Compound, Space group, Case, Method, Remark, Bulk modulus B [GPa]
ScPt2Ag, I4/mmm, -, GGA-PBEsol, -, 180
Ta2CdCl6, C2/m, -, rVV10, -, 25
CaZn2TeO6, R3, -, GGA-PBEsol, -, 135
BeScAlSe4, I-4, -, GGA-PBEsol, -, 40
Ti4IrAg, P4/mmm, -, GGA-PBEsol, -, 152
ZrMoS4, Pmmn, -, HSE06+D3(BJ), -, 59
Ti3STe5, P3m1, -, r2SCAN+rVV10, -, 31
ZnLuGaSe2STe, P1, -, r²SCAN, -, 32
TaOsRh2, P4/mmm, -, GGA-PBEsol, "doubtful: differences from other cells or methods may come from unequal k-meshes, smearings or other settings", 316
CaAuCuGe2, I-4m2, -, PET-OMat-S (machine-learned potential), -, 72
Sc3SnC, Pm-3m, -, r²SCAN, -, 107
ScPdCu4, F-43m, -, GGA-PBEsol, -, 153
HfSnPt2Se8, P2/m, -, MACE-MPA-0+D3(BJ) (machine-learned potential), -, 47
In4Al2AsPSb4, C2, -, SG4, -, 52
MgYLa2O, P4/mmm, -, MACE-MPA-0 (machine-learned potential), -, 54
CuHg2GaTeS3, P1, -, GGA-PBEsol, -, 63
NaLi3Be2S4, Cm, -, GGA-PBEsol, -, 45
CoAu3, R-3m, -, EAM (force field), -, 174
IrCoZnGa, F-43m, -, MACE-MPA-0 (machine-learned potential), -, 191
ThOHCl, R-3m, -, vdW-DF2, -, 44
RbAgS, P63/mmc, -, PET-OMAD-S (machine-learned potential), -, 36
Ir3CuAl4, P4/mmm, -, GGA-PBEsol, -, 211
V2Mn, I4/mmm, -, PET-OMat-S (machine-learned potential), -, 213
Ba2RhCu2, R-3m, -, PET-MAD-S 1.6 (machine-learned potential), -, 30
In2TeSe, P-6m2, -, optPBE-vdW, -, 20
InGa3S4Te2, P1, -, GGA-PBEsol, -, 27
CdHg3SSeTe2, Amm2, -, Stillinger-Weber (force field), -, 48
Cd3Hg2S4Te, Imm2, -, Stillinger-Weber (force field), -, 59
Ru2Al7, P-31m, -, GGA-PBEsol, -, 129
SrCaAl2Si2O8F2, C2, -, GGA-PBEsol, -, 132
SiSO, I212121, -, GGA-PBEsol, -, 31
α-cadmium sulphate, -, at 2 GPa, PET-OMAD-S (machine-learned potential), -, 78